## cubic Ca1 La1 O6 Ti2 in #225, under an applied pressure of 1.5 GPa
r²SCAN results
average volume per atom: 12 Å³ per atom